HSE06 predicts that ordered In$_{0.5}$Al$_{0.5}$P$_{0.5}$Sb$_{0.5}$ (Pmm2) (ε$_{biax}$ = +1.5% in the (010) plane, all other strains zero) has a theoretical minimum direct energy gap of 0.778 eV.